* (011)-oriented orthorhombic Cu₂ZrF₈ surface (space group I222, no. 23), F-terminated, with CuF beneath: r2SCAN meta-GGA moment within spheres of topmost atoms (Cu) 0.74 μB